{"compound": "PdS2O7", "space_group": "P21/c", "system": "(100) surface, ending in Pd over half a plane of O and O", "method": "r2SCAN meta-GGA", "surface energy [J/m^2]": 0.35}
{"compound": "(001) Ga7AuSr2 surface", "space_group": "P4mm, #99", "system": "terminated by a half-occupied layer of Sr over Ga", "method": "r2SCAN meta-GGA", "E_vac − EF [eV]": 2.45}
{"compound": "V4GaC3", "space_group": "P63/mmc", "system": "(0001) surface, ending in Ga over V", "method": "r2SCAN meta-GGA", "E_vac − EF [eV]": 4.35}
{"compound": "Ge", "system": "He_i diffusion, diamond-cubic, charge state 0", "method": "RPA+ on HSE06's orbitals", "Em (3D) [eV]": 0.62}
{"compound": "(100) Sn6SiO8 surface", "space_group": "F-43m, #216", "system": "terminated by a half-occupied layer of Sn over 2 O, from the bulk band edges", "method": "r2SCAN meta-GGA", "electron affinity [eV]": 2.73}
{"compound": "C16H16O5S", "space_group": "P-1, #2", "system": "H monovacancy (V_H), 2i site at (0.14, 0.72, 0.47)", "method": "r2SCAN+rVV10 with HSE06 band edges", "remark": "From another starting structure this defect rearranged the whole cell, so a lower form exists, its energies are upper limits, and its levels may be wrong", "number of singly occupied orbitals in the +1 charge state": 0.00, "number of singly occupied orbitals in the 0 charge state": 1, "number of singly occupied orbitals in the -1 charge state": 0.00}
{"compound": "(10-10) hexagonal InGdO3 surface", "system": "terminated by O over GdInO, O and InGdO3, from the bulk band edges", "method": "HSE06 hybrid DFT", "ionisation energy [eV]": 6.11}
{"compound": "Al5C3N", "space_group": "P63mc, #186", "system": "C monovacancy (V_C), on the 2b lattice site, (x, y, z) = (1/3, 2/3, 0.98)", "method": "DD-RSH-CAM", "remark": "further charges may be stable", "(+2/+1) thermodynamic transition level above the valence band edge [eV]": 1.50, "(+2/+1) thermodynamic transition level below the conduction band edge [eV]": 0.39, "(+1/0) thermodynamic transition level above the valence band edge [eV]": 1.63, "(+1/0) thermodynamic transition level below the conduction band edge [eV]": 0.26}
{"compound": "(10-11) InGdBa3S6 surface", "space_group": "R-3c, #167", "system": "terminated by a half-occupied layer of In over S", "method": "r2SCAN+rVV10", "surface energy [J/m^2]": 0.95}
{"compound": "chalcostibite CuSbS2", "space_group": "Pnma, #62", "system": "Sb monovacancy (V_Sb)", "method": "r2SCAN+rVV10 with HSE06 band edges", "remark": "further charges may be stable", "(+1/-1) thermodynamic transition level above the valence band edge [eV]": 0.39, "(+1/-1) thermodynamic transition level below the conduction band edge [eV]": 1.23, "(-1/-3) thermodynamic transition level above the valence band edge [eV]": 0.46, "(-1/-3) thermodynamic transition level below the conduction band edge [eV]": 1.16}
{"compound": "(110) GaAgTeS surface", "space_group": "I212121, #24", "system": "terminated by AgGaTe2 over S, from the bulk band edges", "method": "r2SCAN+rVV10", "electron affinity [eV]": 4.43}
{"compound": "CaAlSiH", "space_group": "P3m1", "system": "(01-12) surface, ending in Al over Si and, on the other side, ending in H over Ca", "method": "r2SCAN meta-GGA", "average surface energy [J/m^2]": 0.94, "isotropic part of the mean tensile surface stress [N/m]": 0.3}
{"compound": "ordered Mg0.5Cd0.5Te", "space_group": "I-42d, #122", "system": "Mg monovacancy (V_Mg), optimal growth conditions for forming the defect", "method": "r2SCAN+rVV10 with HSE06 band edges", "remark": "further charges may be stable", "formation energy ΔEf with the Fermi level at the center of the bandgap [eV]": 1.32}
{"compound": "Zr7Ba2O16", "space_group": "R-3, #148", "system": "small electron polaron", "method": "r2SCAN meta-GGA", "stabilisation energy of the self-trapped state [eV]": 0.23, "level depth from the CBM (E_CBM − E) [eV]": 0.94, "lattice distortion energy [eV]": 0.71}
{"compound": "(103) Pt2Ni surface", "space_group": "I4/mmm, #139", "system": "terminated by Pt2Ni over Pt2Ni", "method": "r2SCAN meta-GGA", "local moment on the platinum atoms nearest the surface [μ_B]": 0.22, "local moment on the nickel atoms nearest the surface [μ_B]": 1.20}
{"compound": "(001) CuBaS3 surface", "space_group": "P21, #4", "system": "terminated by S over S and Ba", "method": "r2SCAN+rVV10", "E_vac − EF [eV]": 4.78}
{"compound": "(101) Ru2Ca2O7 surface", "space_group": "Ima2, #46", "system": "terminated by a half-occupied layer of O over O and 2 O", "method": "r2SCAN meta-GGA", "average surface energy [J/m^2]": 1.11, "isotropic part of the mean tensile surface stress [N/m]": 1.0}
{"compound": "cubic antiperovskite Na3OCl", "system": "Ce substituting for Na (Ce_Na)", "method": "DD-RSH-CAM", "remark": "further charges may be stable", "(+3/+2) thermodynamic transition level above the valence band edge [eV]": 1.73, "(+3/+2) thermodynamic transition level below the conduction band edge [eV]": 4.25, "(+2/+1) thermodynamic transition level above the valence band edge [eV]": 5.11, "(+2/+1) thermodynamic transition level below the conduction band edge [eV]": 0.87}
{"compound": "cristobalite-like GeSe2", "space_group": "I-42d, #122", "system": "Se monovacancy (V_Se)", "method": "HSE06 hybrid DFT", "E_ZPL (hole capture, initial charge -1) [eV]": 1.58, "reorganization energy for hole capture by the q = -1 defect [eV]": 0.50, "average vibrational quantum for hole capture by a center of charge -1 [meV]": 17, "lower limit on the Huang–Rhys factor for hole capture by a center of charge -1": 29.4, "classical barrier ΔEb for non-radiative hole capture in the -1 charge state [eV]": 0.58, "vertical emission energy for radiative hole capture by the -1 state [eV]": 1.08}
{"compound": "(001) FeCu2SiSe4 surface", "space_group": "I-42m, #121", "system": "terminated by a half-occupied layer of Cu over 2 Se, from the bulk band edges", "method": "HSE06 hybrid DFT", "ionisation energy [eV]": 5.39}
{"compound": "Sn2Ba3P4", "space_group": "P21/c, #14", "system": "Ba monovacancy (V_Ba), 4e site (0.23, 0.06, 0.55)", "method": "r2SCAN+rVV10 with HSE06 band edges", "remark": "further charges may be stable", "(0/-2) thermodynamic transition level above the valence band edge [eV]": 0.34, "(0/-2) thermodynamic transition level below the conduction band edge [eV]": 1.01}
{"compound": "WSnCu6Se8", "space_group": "F-43m, #216", "method": "r2SCAN with HSE06 band edges", "p-type doping limit above the VBM [eV]": -0.41, "n-type doping limit below the CBM [eV]": -0.30}
{"compound": "(110) Mn4BaO8 surface", "space_group": "I4/m, #87", "system": "terminated by a half-occupied layer of O over a half-occupied layer of Ba, a half-occupied layer of O and Mn", "method": "r2SCAN meta-GGA", "isotropic part of the surface stress tensor (positive for tension) [N/m]": 1.0}
{"compound": "(11-1) Ga2MgF6 surface", "space_group": "C2/c, #15", "system": "terminated by a half-occupied layer of Ga2F2 over Ga, from the bulk band edges", "method": "r2SCAN meta-GGA", "ionisation energy [eV]": 7.33}
{"compound": "(100) Ti2Mg2BaO7 surface", "space_group": "Imm2, #44", "system": "terminated by Ti2Mg2BaO7 over Ti2Mg2BaO7", "method": "r2SCAN meta-GGA", "E − E_VBM of occupied surface states [eV]": 0.38, "empty surface state depth below EC [eV]": 0.22, "isotropic part of the surface stress tensor (positive for tension) [N/m]": 2.6}
{"compound": "CrSCl", "space_group": "Pmmn, #59", "method": "HSE06 hybrid DFT", "calculated Eg (1L) [eV]": 2.08}
{"compound": "K3NaTh2O6", "space_group": "C2/c", "system": "Na vacancy", "method": "r2SCAN with HSE06 band edges", "remark": "further charges may be stable", "number of singly occupied orbitals in the 0 charge state": 1, "number of singly occupied orbitals in the -1 charge state": 0.00}
{"compound": "zincblende Ge0.5Si0.5", "system": "Er substituting for Si (Er_Si)", "method": "r2SCAN with HSE06 band edges", "E_ZPL (hole capture, initial charge -1) [eV]": 0.55, "reorganization energy for hole capture by the q = -1 defect [eV]": 0.28, "average vibrational quantum for hole capture by a center of charge -1 [meV]": 16, "lower limit on the Huang–Rhys factor for hole capture by a center of charge -1": 17.2, "classical barrier ΔEb for non-radiative hole capture in the -1 charge state [eV]": 0.06}
{"compound": "ZnBeGe2N4", "space_group": "I-4", "system": "Zn vacancy", "method": "r2SCAN with HSE06 band edges", "emission bandwidth at 300 K for electron capture by a center of charge -1 [eV]": 0.51}
{"compound": "(20-1) Ta2MnSe6 surface", "space_group": "C2/m, #12", "system": "terminated by Se over 2 Se", "method": "r2SCAN+rVV10", "surface energy [J/m^2]": 0.20}
{"compound": "HfCoSi", "space_group": "Pnma", "system": "(101) surface, ending in Hf2Si over Co", "method": "r2SCAN meta-GGA", "isotropic part of the surface stress tensor (positive for tension) [N/m]": 0.9}
{"compound": "(103) Ce2O2Te surface", "space_group": "I4/mmm, #139", "system": "terminated by O over Ce", "method": "r2SCAN meta-GGA", "out-of-plane displacement of outer oxygen atoms (positive away from the slab centre) [Å]": -0.08}